Computed values

Compound & System & Functional & Remark & Result \\
\hline
SiH₂(CH₃)₂ + OH → SiH(CH₃)₂ + H₂O (abstraction, gas phase) & - & PW6B95-D3(BJ)//ωB97X-D3(BJ) & the same calculation in ωB97M-V missed its lab check on activation energies & enthalpy barrier at 298 K with respect to the free reactants on the doublet potential energy surface -9.2 kJ mol⁻¹ \\
adsorbate-free Mo(110) & reaction BCl3 → BCl2* + Cl* (dissociative adsorption), 1.12 nm² cell & RPBE//r2SCAN+rVV10 & not checked against measurements & adsorption energy before reaction (negative if bound) -0.95 eV; overall reaction energy, from the separated reactants to the product -1.78 eV; product energy referenced to the separated reactants, at the energetically preferred site found -1.84 eV \\